First-principles data

At the DFT-r2SCAN level, a neutral S-on-As antisite in NpAsS (space group P4/nmm) (24-atom cell) (remark: doubtful) shows a M_tot per cell of 28.92 Bohr magnetons. At the HSE12 level, a neutral niobium vacancy in Cl6NbRb2 (space group Fm-3m) (simulation box of 36 atoms) (remark: doubtful: the run may have ended in a false, metastable or unconverged electronic or spin state) shows a DOS near EF (about ±0.4 eV) of 0.347 states/eV per atom. At the DFT-PBEsol level, a (11-20)-oriented surface of MoV6 (space group R-3) (d_slab = 5.6 Å) shows a calculated Eg of 0.00 eV. According to r2SCAN+D3(BJ), the (010) surface of RbO2 (space group C2/c) (9.0 Å film) has a calculated Eg of 0.00 eV. According to DFT-HSE06, a neutral antimony-on-arsenic antisite defect (site 1 of 2) in AsIn3PSb (space group Pmm2) (24-atom simulation cell, with respect to the elemental phases) (remark: doubtful: it includes the strain energy of another functional's geometry) has a formation enthalpy of 0.39 eV. According to DFT-r2SCAN, MnO4V2 (space group I41/amd) (remark: not the ground state) has a unit cell dimension a of 6.002 Å and a lattice parameter c of 8.490 Å. According to r2SCAN+SOC, Hf substituting for Ti in TiNb2 (space group I4/mmm) (1 in 9) (remark: doubtful: it includes the strain energy of another functional's geometry) has a substitution energy of 0.07 eV. According to DFT-PBEsol, the (110) surface of Ti8ZnSb2 (space group C2/m) (7.8 Å film) has a workfunction of 3.87 eV. According to PET-OMAD-S (machine-learned potential), BaIn5Rh2 (space group Immm) (remark: without LO-TO splitting) has a highest optical phonon frequency at Γ of 237 1/cm. At the WC level, a neutral W vacancy (site 2 of 2) in CuInW2O8 (space group P2) (24-atom cell) (remark: doubtful: the moment doesn't fit the electron count, so bands are partly filled on this k-mesh) shows a M_tot per cell of 1.705 Bohr magnetons and a largest atomic spin magnetic moment of 0.771 Bohr magnetons. According to DFT-r2SCAN, substitutional gold on the platinum site (site 3 of 3) in CaGa3Pt4Sr2 (space group C222) (sublattice concentration 1/12) has a DOS near EF (about ±0.4 eV) of 0.450 states/eV per atom. At the r2SCAN+D3(BJ) level, a sheet of beta-TeI (space group C2/m) (2 layers) shows an average nearest-neighbor distance ⟨dNN⟩ of 2.901 Å, a thickness between the outermost atoms of 13.78 Å and an average layer spacing d_avg of 7.887 Å. According to DFT-PBEsol, Sc2Pd2Sn (space group P4/mbm) has a C33 of 137.9 GPa, a C44 of 45.33 GPa, a Poisson's ratio (Hill) of 0.348, a longitudinal sound velocity vl (polycrystalline) of 4.678 km s⁻¹, a polycrystalline transverse sound velocity of 2.261 km s⁻¹ and a Debye temperature (elastic) of 286.2 K. At the r2SCAN+SOC level, Ir substituting for Cu in Cu3AsS4 (space group P-43m) (1 in 12) (remark: doubtful: it includes the strain energy of another functional's geometry) shows a substitution energy of 1.29 eV. At the MS-PBEl level, CrPt6Sb (space group P4/mmm) shows a DOS near EF (about ±0.4 eV) of 0.853 states/eV per atom, an electron spin polarization in an energy window around EF of 44.40 % and a largest atomic spin magnetic moment of 3.242 Bohr magnetons. According to rVV10, δ-Al3Pd2 (space group P-3m1) has a DOS near EF (about ±0.4 eV) of 0.239 states/eV per atom. At the DFT-r2SCAN level, a (100)-oriented surface of P2RhRuSr (space group I-4m2) (d_slab = 3.9 Å) (remark: doubtful) shows a DOS near EF (about ±0.2 eV) of 0.607 states/eV per atom. According to r2SCAN+rVV10, a (010)-oriented surface of Ga2InP2Sb (space group Imm2) (d_slab = 8.2 Å) has a valence band maximum below the vacuum level of 4.50 eV. At the DFT-PBEsol level, a neutral strontium vacancy in NiSi2Sr (space group R3m) (32-atom simulation cell, with respect to the elemental phases) shows a formation enthalpy of 2.45 eV. According to DFT-PBEsol, Ag6CaMg (space group Pmm2) has a DOS near EF (about ±0.4 eV) of 0.325 states/eV per atom. According to r2SCAN+SOC, a (100)-oriented surface of GeHfTa (space group P4/nmm) (d_slab = 9.5 Å) has a workfunction of 4.26 eV. According to optB86b-vdW, PdPt4RhTa6 (space group I4/mmm) (remark: doubtful: it includes the strain energy of another functional's geometry) has a heat of formation of -0.56 eV/atom. At the DFT-r2SCAN level, Al3Ni2 (space group I4/mmm) shows a DOS near EF (about ±0.4 eV) of 0.255 states/eV per atom. According to r2SCAN+D3(BJ), substitutional vanadium on the tellurium site in a sheet of Se6TeTi2 (sublattice concentration 1/5) has a valence band maximum below the vacuum level of 5.73 eV. At the DFT-PBEsol level, BeP2 (space group C2/c) shows a volume per atom of 15.5 A^3/atom. According to DFT-PBEsol, a (100)-oriented surface of Ge2Si2Ti5W (space group Cmmm) (d_slab = 5.3 Å) has a DOS near EF (about ±0.2 eV) of 1.010 states/eV per atom. According to PET-OMat-S (machine-learned potential), P2Pt4Sb4Sr (space group Cc) has a B0 of 101 GPa. At the HSE06+D3 level, a sheet of GaAlSe3 (space group Cmc21) (3 layers) shows a calculated Eg (direct) of 2.945 eV. At the vdW-DF-cx level, Sr3Cu2Sn4 (space group C2/m) (remark: doubtful: it includes the strain energy of another functional's geometry) shows a heat of formation of -0.51 eV/atom. At the DFT-HSE06 level, a (001)-oriented surface of trirutile O6Ta2Zn (d_slab = 13.7 Å) shows an EA of 4.16 eV. According to SCAN+rVV10, a (11-20) slab of AlCaCu2 (ca. 10 Å thick, outermost aluminum exchanged for gallium) has a DOS near EF (about ±0.2 eV) of 0.527 states/eV per atom. According to rigid-ion Morse (force field), a (001)-oriented surface of NiO5Ti2 (space group Cmcm) (d_slab = 9.8 Å) has an E_surf of 1.44 J/m².